Task: estimate the vdW-DF3-opt2 result for an isolated sheet of W<sub>2</sub>N<sub>3</sub> [P6<sub>3</sub>/mmc] (3L).
Answer: near-Fermi-level density of states (DOS, window half-width ≈ 0.2 eV) 0.404 states/eV per atom

Task: estimate the PBEsol result for Hf<sub>2</sub>MoPtSi<sub>2</sub> [Pmn2<sub>1</sub>].
Answer: near-Fermi-level density of states (DOS, window half-width ≈ 0.4 eV) 0.558 states/eV per atom

Task: estimate the PBEsol result for a Hg<sub>In</sub> center (site 2 of 3) in β-In<sub>2</sub>S<sub>3</sub> (1 of 16 replaced) (remark: doubtful).
Answer: total magnetic moment per cell 0.086 μ_B and largest on-site spin moment 0.092 μ_B

Q: What does r2SCAN give for a neutral Se vacancy in Hf4AlC2Se [P-6m2] (32-atom cell)?
A: The near-Fermi-level density of states (DOS, window half-width ≈ 0.4 eV) is 0.268 states/eV per atom.

Q: What does HSE06 give for a Ga<sub>Sn</sub> center in Ba<sub>2</sub>Zn<sub>2</sub>GeSn [P-6m2] (1 of 4 replaced) (remark: doubtful: the average over energy may be far from the value at the Fermi level itself, and can even change the other way)?
A: The near-Fermi-level density of states (DOS, window half-width ≈ 0.4 eV) is 0.231 states/eV per atom.

Q: What does PET-OMat-S (machine-learned potential) give for Li substituting for Zn in Rb2ZnGeSe4 [I-42m] (1 in 4)?
A: The ΔE<sub>sub</sub> is -0.24 eV.

Q: What does PBEsol give for a (110) slab of NiB [I4<sub>1</sub>/amd] (t<sub>film</sub> = 4.1 Å)?
A: The calculated bandgap energy is 0.00 eV.
As measured, bulk NiB (Cmcm) has a band gap of 0 eV (metallic, no gap).

Q: What does r2SCAN+rVV10 give for Y<sub>4</sub>Pd<sub>2</sub>Ag [R-3m]?
A: The near-Fermi-level density of states (DOS, window half-width ≈ 0.4 eV) is 0.749 states/eV per atom.

Task: estimate the r2SCAN result for MgPt<sub>3</sub> [Cmmm].
Answer: cell length a 5.618 angstrom, unit cell dimension b 7.618 angstrom and lattice constant c 2.851 angstrom

Task: estimate the mBEEF result for a H<sub>i</sub><sup>0</sup> center in ZrPtSe<sub>2</sub>Te<sub>2</sub> [P-3m1] (24-atom host supercell).
Answer: near-Fermi-level density of states (DOS, window half-width ≈ 0.4 eV) 0.204 states/eV per atom

Q: What does LDA give for HgIn2PbI2Cl2 [Cm] (remark: doubtful: it includes the strain energy of another functional's geometry)?
A: The mixing energy relative to HgIn<sub>2</sub>PbCl<sub>4</sub> and HgIn<sub>2</sub>PbI<sub>4</sub> in the C2/m structure is 19.47 meV atom⁻¹.

Q: What does PBEsol give for Ag2SnS2Se [Cmc21] (remark: without LO-TO splitting)?
A: The ω<sub>max</sub>(Γ) is 347 cm^-1.

Task: estimate the HSE06 result for a (001) slab of Sr<sub>2</sub>SnS<sub>3</sub> [C2/c] (t<sub>film</sub> = 7.9 Å).
Answer: specific surface energy 0.38 J m-2

Task: estimate the r2SCAN result for an Al<sub>In</sub><sup>0</sup> center (site 3 of 3) in In<sub>3</sub>GaAl<sub>4</sub>N<sub>8</sub> [Cm] (32-atom host supercell).
Answer: average outward movement of the atoms coordinating the defect site -0.190 angstrom and largest displacement magnitude among host-lattice atoms 0.215 angstrom

Task: estimate the MS1 result for Ag<sub>4</sub>SnSb [P4/mmm].
Answer: calculated bandgap energy 0.00 eV

Q: What does PBEsol give for Cd substituting for Si in Hf2Si [I4/mcm] (25% Cd)?
A: The near-Fermi-level density of states (DOS, window half-width ≈ 0.4 eV) is 0.684 states/eV per atom.

Task: estimate the HSE06 result for a neutral Mg vacancy (site 2 of 3) in Mg3Cd3Zn2O8 [Amm2] (32-atom cell) (remark: doubtful: the run may have ended in a false, metastable or unconverged electronic or spin state).
Answer: calculated maximum gap around the Fermi energy 1.537 eV, calculated occupied-unoccupied gap 0.000 eV and largest on-site spin moment 0.392 μ_B

Q: What does HSE06 give for Mo substituting for W in TaWV2C4 [P2/m] (1 in 4)?
A: The near-Fermi-level density of states (DOS, window half-width ≈ 0.4 eV) is 0.357 states/eV per atom.

Task: estimate the PET-OMat-S+D3(BJ) (machine-learned potential) result for a Si<sub>As</sub> center in rhombohedral As<sub>2</sub>Te<sub>3</sub> (1 of 14 replaced).
Answer: ΔE<sub>sub</sub> 0.05 eV

Task: estimate the AM05 result for a V<sub>Rh</sub><sup>0</sup> center in Mg<sub>4</sub>Rh<sub>2</sub>AuCu [R-3m] (vs. pure elements, 32 atoms/cell) (remark: doubtful: it includes the strain energy of another functional's geometry).
Answer: energy of formation 0.76 eV

Q: What does HSEsol give for a (001) slab of PdNi<sub>4</sub>Cu<sub>4</sub> [I4/mmm] (t<sub>film</sub> = 3.5 Å) (remark: doubtful: it includes the strain energy of another functional's geometry)?
A: The specific surface energy is 1.60 J m-2.

Task: estimate the N12 result for a neutral Mn vacancy in Na2MnSnO4 [P2/m] (32-atom cell, from the pure elements) (remark: doubtful: it includes the strain energy of another functional's geometry).
Answer: energy of formation -0.26 eV

Q: What does r2SCAN give for the (11-20) surface of LaMnSbO6 [P312] (7.7 Å film)?
A: The specific surface energy is 1.44 J m-2.

Task: estimate the HSE06 result for CuIn2PSe2 [I-4m2].
Answer: calculated minimum direct band gap 0.804 eV